ceria (CeO2), interstitial Ar
functional: r2SCAN
remark: this charge state isn't settled
Bader charge of the Ar atom (defect charge -1): -0.01 e

tetragonal perovskite BaTiO3, interstitial Ar
functional: r2SCAN
remark: the perfect host is probably unstable at 0 K; the guest may have taken a host atom's site; this charge state isn't settled
Bader charge of the Ar atom (defect charge +3): -0.03 e